First-principles data

Task: estimate the rev-vdW-DF2 result for SiH₃CH₃ on Si-terminated CoSi₂(111) (remark: this method missed its lab check).
Answer: E_ad (negative = bound) -0.28 eV and formation energy (gas-phase references: CH₄, SiH₄, H₂) -0.03 eV

Task: estimate the PBE0-D3(BJ)//ωB97X-D3(BJ) result for the gas-phase dissociative ionization e⁻ + PMe2(OtBu) → PMe(OtBu)⁺ + CH3 + 2 e⁻ (remark: not checked against measurements).
Answer: E_th (thermochemical, 0 K) 9.79 eV

Q: What does HSE06 on r2SCAN geometries give for R3m InGaZnO₄ with 25% of the In atoms replaced by Ge (3.1×10²¹ cm⁻³) (Ga and Zn ordered into separate layers, periodic impurities in the neutral charge state, lattice vectors from r2SCAN before doping, SOC off) (remark: not checked against measurements)?
A: The Fermi level relative to the conduction band minimum in the rigid-band model of the undoped host with the same number of electrons is 2.006 eV and the N(E_F) of the undoped host with rigid bands filled to the same electron concentration is 3.2e+21 per eV per cm³.

Task: estimate the HSE06 ΔSCF result for an O atom (bonded to 2 Al at 1.75 to 1.81 Å and 1 Zr at 2.11 Å; 2.2 Å from the defect's centre; 1.2 Å into the amorphous Al2O3 from the interface) at interstitial H (charge -1; 0.1 Å into the amorphous Al2O3 from the interface) in a stack of amorphous ZrO₂/amorphous Al₂O₃ heterostructure (remark: atoms' shifts narrowly missed their lab check; one small model of the interface; includes this model's interface dipole).
Answer: O 1s core-electron binding energy shift (ΔCEBE), zeroed at the interior average of the amorphous ZrO₂ film without the defect 0.14 eV

Q: What does LAK on r2SCAN geometries give for an O atom (bonded to 2 In, 1 Ga and 1 Zn; to 1 In, 1 Ga and 1 Zn without the defect; 2.85 Å from the defect) at interstitial H (charge -1; as H on metal; nearest metals Zn at 1.6 Å, Zn at 1.8 Å, Ga at 3.0 Å, Zn at 3.4 Å and Zn at 3.4 Å) in amorphous InGaZnO₄ quenched at 3 K/ps (remark: such values missed their lab check; a learned potential made the glass; usually not the lowest form at this charge; includes a lasting rearrangement of the glass)?
A: The ¹⁷O QCC (C_Q) is 2.22 MHz.

Q: What does r2SCAN on r2SCAN+rVV10 geometries give for intact adsorbed Mo(NMe2)4 on SiO₂ (amorphous, 4.1 surface OH per nm²) (adsorbate coverage of 0.69 per nm²) (remark: one small patch, and a learned potential made the glass; the surface is metastable, as it has a lower form; at best metastable, as a reacted form is lower)?
A: The vacuum-level shift upon adsorption (vs. the adsorbate-free surface) is -0.83 eV.

Task: estimate the DFT (PBEsol) result for the band of the antisymmetric deformation of CH3 bonded to Si (6 modes per cell) at the reacting site after the step N-H* + SiMe3(NMe2) → N-SiMe3* + HNMe2 on Si(100)-(2×1), with one NH2 and one H on each dimer, and every NH2 on the same side of the row (1.2 nm² cell) (remark: not checked against measurements; the product may have lower forms).
Answer: IR band intensity per simulation cell (electric field along the surface normal) 9.4 km/mol

Task: estimate the PBEsol + dilute-defect thermodynamics result for orthorhombic dinickel silicide (space group Pnma) (0.2 at% Ni above stoichiometry) (remark: the same calculation in r2SCAN missed its lab check on diffusion in compounds; a lower path may exist).
Answer: Q_eff (E_f + E_m) for diffusion via Si vacancies, ∥ a, 300 °C 2.77 eV, Arrhenius activation energy of D_a for the Ni antisite-vacancy pair at 300 °C, including defect formation and migration 2.78 eV and effective activation energy for divacancy-mediated diffusion along the a axis at 300 °C (formation + migration) 2.62 eV

Task: estimate the DFT (r2SCAN) result for the N_O defect in a-In-Zn-O (In/Zn = 1/3) (E_F at CBM, vs. ½N₂ and ½O₂, original O-site coordination: 1 Zn (2.02 Å) + 3 In (2.11, 2.11, 2.45 Å)) (remark: a learned potential made the glass; not checked against measurements, and a related check on crystals missed; one site in one model).
Answer: formation energy of the defect in the +1 charge state 5.04 eV and formation energy of the defect in the -1 charge state 4.40 eV

Q: What does HSE06 on r2SCAN geometries give for an In atom (bonded to 4 O; to 5 O without the defect; 2.02 Å from the defect) at an O vacancy (charge 0; the missing O was bonded to 2 In and 1 Ga; nearest metals Ga at 1.6 Å, In at 2.0 Å, In at 2.2 Å, Ga at 3.0 Å and In at 3.5 Å) in amorphous indium-gallium oxide (3:1 In:Ga) (remark: such values missed their lab check, which had only other elements; a learned potential made the glass)?
A: The ¹¹⁵In NMR quadrupolar coupling parameter C_Q is 127 MHz.

Task: estimate the rev-vdW-DF2 result for the elementary step cyclo-C5* → CCCCC* on the Mo(110) surface (ring-C5: a ring of bare carbon atoms).
Answer: carbon–carbon distance in the transition structure (bond being broken) 1.94 Å, abs(ν_imag) at the TS, rigid slab 512 1/cm, net adsorbate charge at the transition state from Bader analysis -2.57 e and ZPE correction to E_a,fwd -0.04 eV

Task: estimate the DFT (r2SCAN) result for an In atom (bonded to 6 O; 3.83 Å from the defect) at an O vacancy holding one H (charge -1; as H on metal; the missing O was bonded to 1 Ga and 2 Zn; nearest metals Zn at 1.6 Å, Zn at 1.9 Å, Ga at 2.0 Å, Zn at 2.9 Å and Ga at 3.3 Å) in amorphous phase of In-Ga-Zn-O with 1:1:2 cation stoichiometry (remark: not checked against measurements; a learned potential made the glass; it may ionize in a larger cell; metals trap two of the electrons, and in HSE06 such forms are almost never as stable as charge +1; without the cell's charged background, about 0.2 eV higher per unit of positive charge; with the core hole its sign may differ).
Answer: initial-state chemical shift of the In 1s binding energy from its mean in the defect-free film 0.24 eV and In 1s BE shift (initial state only, same atom, defective minus pristine) -0.09 eV

Q: What does one-shot HSE06 on r2SCAN+rVV10 orbitals and geometries give for an isolated slab of 7 cation layers cleaved from bulk rutile SnO₂ (P42/mnm) along the (101) plane (pristine surface) (remark: not checked against measurements; the k-mesh can miss a band edge)?
A: The ionisation potential averaged over the two faces is 8.39 eV.

Q: What does one-shot HSE06 on r2SCAN+rVV10 orbitals and geometries give for a free-standing (010) film of 6 cation layers cut from non-polar orthorhombic (Pbcn) Hf0.5Zr0.5O2 (indexed on a 4.9 × 5.7 × 5.2 Å cell, Hf and Zr in alternate planes, with 1 H2O taken up on each face per 26 Å² cell) (remark: not checked against measurements; it may have no barrier to the lower form; sensitive to the arrangement of H; only metastable)?
A: The ΔIP vs. bare film (bulk VBM reference, mean of both surfaces) is -0.19 eV.

Task: estimate the ωB97X-D3(BJ) result for gaseous IrH(chd) (chd: 1,3-cyclohexadiene).
Answer: dipole moment 2.55 D

Q: What does DD-PBE0 on HSE06 geometries give for a vacancy–H defect pair (V_B–Hᵢ) in h-boron nitride (at the measured lattice, charge -1, spin 1/2, about C2v symmetry, nucleus: B with 3 N at 1.41 to 1.48 Å, 1.41 Å from the atom with the most spin, mean of 2 alike)?
A: The isotropic hyperfine parameter a for ¹¹B is 8.56 MHz, the ¹¹B anisotropic hyperfine constant b (A∥ = a + 2b) is 5.23 MHz, the boron-11 quadrupole coupling constant (QCC) is 3.47 MHz and the Voronoi spin population of the atom is 0.012 electrons.